Simulation summary

Within r2SCAN+rVV10, a hexagonal Ru(0001)/trigonal Ba3MgNb2O9(11-20) stack is found to have a shortest distance across of 2.04 Å and an interface dipole of 1.66 eV.
Y/Si(110) was studied in r2SCAN with HSE06 band edges, where its electron barrier equals 0.289 eV and its hole barrier equals 0.830 eV. Experimentally, Y on Si has a Schottky barrier for electrons of 0.4 eV (n-type) and a Schottky barrier for holes of 0.7 eV (p-type).
PdHf3O8 [Pnc2] was studied in HSE06, where its theoretical least direct gap equals 2.28 eV.
a hexagonal WSe2(0001)/cubic BAs(111)A stack, fit 2 was studied in r2SCAN+rVV10, where its work of separation equals 0.631 J/m², its shortest distance across equals 2.12 Å and its interface dipole equals -0.0357 eV.
Within r2SCAN, the amorphous Zr0.6Ca0.4O1.6/4H-SiC interface (remark: a learned potential made the glass) is found to have an insulator density of 4.27 g/cm³ and an insulator's optical permittivity of 3.81.
a film of cubic TbHg(110) on monoclinic BaBiO3(111) was studied in r2SCAN+rVV10 with HSE06 band edges (remark: this method failed a lab check: a barrier's change between two metals on one substrate; 4f levels left out), where its electron barrier equals -0.436 eV and its hole barrier equals 1.02 eV.
the SiO2(101) (I-42d)/cubic GaN(110) interface was studied in r2SCAN+rVV10 with HSE06 band edges, where its valence offset (film less substrate) equals -1.92 eV and its conduction offset (film less substrate) equals 2.90 eV. When the interface of GaN with SiO2 is measured, the valence band offset is 2 eV (GaN's edge is the higher, plasma oxidation of Si, XPS). When the interface of GaN with SiO2 (amorphous) is measured, the conduction band offset is 3.6 eV (in size, film).
a cubic TaC(100)/cubic VH2(110) stack was studied in r2SCAN+rVV10, where its work of separation equals 2.35 J/m², its shortest distance across equals 2.03 Å and its contact potential equals -0.256 eV.
Within r2SCAN, Sc3ZnO [Pm-3m] is found to have a shear modulus of 83 GPa and a Young's modulus of 199 GPa.
a tetragonal CuMnAs(100)/orthorhombic Cu3AsS4(010) stack was studied in r2SCAN+rVV10 (remark: this method failed a lab check: work of separation), where its work of separation equals 1.73 J/m².
the hexagonal BeO(10-10)/orthorhombic BaSiO3(001) interface was studied in r2SCAN+rVV10 with HSE06 band edges, where its valence offset (film less substrate) equals -0.286 eV and its conduction offset (film less substrate) equals 2.85 eV.
the cubic NaBr(100)/cubic InAs(100) interface, fit 2 was studied in r2SCAN+rVV10 with HSE06 band edges, where its valence offset (film less substrate) equals -2.90 eV and its conduction offset (film less substrate) equals 2.15 eV.